DFT results

substitutional niobium impurity on a host site 0.7 Å below the stepped (321) face of molybdenum by r2SCAN+rVV10 on rescaled rev-vdW-DF2 geometries (remark: the same calculation in rev-vdW-DF2 missed its lab check on pure metals) -> energy to replace one molybdenum atom with niobium using the elemental solids as reservoirs -0.56 eV, energy of segregation from the corresponding site 4.0 Å deep to this site (negative if favorable) -0.15 eV
Al/Ni-terminated NiAl(110) with one Al atom 4.2 Å below the surface replaced by Zr by BEEF-vdW on rescaled rev-vdW-DF2 geometries (remark: the same calculation in rev-vdW-DF2 missed its lab check on pure metals) -> energy to replace one aluminum atom with zirconium using the elemental solids as reservoirs 1.06 eV
Zn on W's site in amorphous W39Si23N38, mean over sites by RPBE on r2SCAN geometries (remark: not checked against measurements; a learned potential made the glass) -> ΔE_sub, reference: bulk Zn, bulk W 0.42 eV
S in place of one Ti atom in the top plane of the Si/Ti-terminated C54-TiSi2(131) surface, axes a < b < c, S relaxes off the site by rev-vdW-DF2 (remark: this method missed its lab check on pure metals; metastable, as the impurity lies lower away from the site) -> energy to replace one titanium atom with sulfur, using gaseous H2S minus H2 as the source and solid titanium as the sink 0.36 eV, energy of segregation from the corresponding site 4.6 Å deep to this site (negative if favorable) -2.95 eV
Zr on W's site in amorphous W4N, mean over sites by r2SCAN (remark: not checked against measurements; a learned potential made the glass) -> ΔE_sub, reference: bulk Zr, bulk W -0.19 eV
rhenium in place of an niobium atom in amorphous NbN, avg. over sites by r2SCAN (remark: not checked against measurements; a learned potential made the glass) -> ΔE_sub, reference: bulk Re, bulk Nb 2.61 eV
germanium in place of an tantalum atom in amorphous Ta4N, avg. over sites by r2SCAN (remark: not checked against measurements; a learned potential made the glass) -> ΔE_sub, reference: bulk Ge, bulk Ta 0.57 eV
substitutional Ga at the Ti site 5.1 Å below the Si/Ti-terminated Ti5Si3(0001) surface by BEEF-vdW on rescaled rev-vdW-DF2 geometries (remark: the same calculation in rev-vdW-DF2 missed its lab check on pure metals) -> ΔE_sub (Ga from GaH3(g) − 3/2 H2(g), Ti to Ti(s)) 0.42 eV
substitutional Rh on the Si site 2.3 Å below the Mo/Si-terminated (110) surface of tetragonal MoSi2 by BEEF-vdW on rescaled rev-vdW-DF2 geometries (remark: the same calculation in rev-vdW-DF2 missed its lab check on pure metals) -> energy to replace one silicon atom with rhodium using the elemental solids as reservoirs 2.06 eV, energy of segregation from the corresponding site 4.5 Å deep to this site (negative if favorable) -0.46 eV
single Zr dopant replacing a host atom 1.2 Å under the Cu(110) surface by rev-vdW-DF2 (remark: this method missed its lab check on pure metals) -> energy to replace one copper atom with zirconium using the elemental solids as reservoirs 0.10 eV, energy of segregation from the corresponding site 3.7 Å deep to this site (negative if favorable) -0.34 eV
H-doped Ru(10-11) (one substitutional H in the topmost layer), H in a side position in the vacancy, including vacancy formation by rev-vdW-DF2 (remark: this method missed its lab check on pure metals) -> substitutional formation energy of H on the Ru site relative to ½ H2(g) and bulk Ru 0.50 eV, energy of segregation from the corresponding site 4.4 Å deep to this site (negative if favorable) -2.10 eV
H-substituted TaSi2(10-12) (Si-terminated, one Si → H, site depth 0.4 Å), H in a side position in the vacancy, including vacancy formation by rev-vdW-DF2 (remark: this method missed its lab check on pure metals) -> substitutional formation energy of H on the Si site relative to ½ H2(g) and bulk Si 0.37 eV, energy of segregation from the corresponding site 4.2 Å deep to this site (negative if favorable) -2.00 eV
Al/Co-terminated CoAl(110) with one Al atom 2.1 Å below the surface replaced by Rh by rev-vdW-DF2 (remark: this method missed its lab check on pure metals) -> energy to replace one aluminum atom with rhodium using the elemental solids as reservoirs 1.96 eV, energy of segregation from the corresponding site 4.1 Å deep to this site (negative if favorable) -0.22 eV
Si/Ti-terminated TiSi(210) with one Si atom 3.4 Å below the surface replaced by Zn, cell axes ordered b < c < a by BEEF-vdW on rescaled rev-vdW-DF2 geometries (remark: the same calculation in rev-vdW-DF2 missed its lab check on pure metals) -> energy to replace one silicon atom with zinc using the elemental solids as reservoirs 1.38 eV, energy of segregation from the corresponding site 5.0 Å deep to this site (negative if favorable) 0.10 eV
single Mg-for-Sc substitution in the terminating Sc plane of ScSi(010), axes c < a < b by BEEF-vdW on rescaled rev-vdW-DF2 geometries (remark: the same calculation in rev-vdW-DF2 missed its lab check on pure metals) -> energy to replace one scandium atom with magnesium using the elemental solids as reservoirs 1.24 eV
single H dopant replacing a host atom 2.3 Å under the Pt(111) surface, H in a side position in the vacancy, including vacancy formation by rev-vdW-DF2 (remark: this method missed its lab check on pure metals) -> substitutional formation energy of H on the Pt site relative to ½ H2(g) and bulk Pt 0.43 eV, energy of segregation from the corresponding site 4.6 Å deep to this site (negative if favorable) -0.25 eV
yttrium in place of an tungsten atom in amorphous Ni55W45, avg. over sites by r2SCAN (remark: not checked against measurements; a learned potential made the glass; only 1 site gave a value) -> ΔE_sub, reference: bulk Y, bulk W 0.39 eV
H_Pt in PtSi(011) (Si-terminated, site depth 1.0 Å), b<a<c, H to one side of the vacancy, vacancy creation included by rev-vdW-DF2 (remark: this method missed its lab check on pure metals; metastable, as the impurity lies lower away from the site) -> substitutional formation energy of H on the Pt site relative to ½ H2(g) and bulk Pt 1.80 eV, energy of segregation from the corresponding site 4.0 Å deep to this site (negative if favorable) -0.39 eV
lanthanum in place of an nickel atom in amorphous Ni50Ta50, avg. over sites by PBEsol on r2SCAN geometries (remark: not checked against measurements; a learned potential made the glass; only 2 sites gave a value) -> ΔE_sub, reference: bulk La, bulk Ni 3.15 eV
gallium in place of an ruthenium atom in amorphous Ru50Zr50, avg. over sites by r2SCAN (remark: not checked against measurements; a learned potential made the glass) -> ΔE_sub, reference: bulk Ga, bulk Ru -0.63 eV
substitutional Zr at the Ru site 4.2 Å below the Al/Ru-terminated RuAl(110) surface by RPBE on rescaled rev-vdW-DF2 geometries (remark: the same calculation in rev-vdW-DF2 missed its lab check on pure metals) -> energy to replace one ruthenium atom with zirconium using the elemental solids as reservoirs 0.32 eV
one Sc atom replacing one Al atom 4.7 Å under the Al-terminated (001) face of theta-phase CuAl2 by rev-vdW-DF2 (remark: this method missed its lab check on pure metals) -> energy to replace one aluminum atom with scandium using the elemental solids as reservoirs -0.79 eV
tantalum in place of an zirconium atom in amorphous Cu50Zr50, avg. over sites by RPBE on r2SCAN geometries (remark: not checked against measurements; a learned potential made the glass; only 1 site gave a value) -> ΔE_sub, reference: bulk Ta, bulk Zr 0.70 eV
germanium in place of an tungsten atom in amorphous W64B20N16, avg. over sites by r2SCAN (remark: not checked against measurements; a learned potential made the glass) -> ΔE_sub, reference: bulk Ge, bulk W 1.36 eV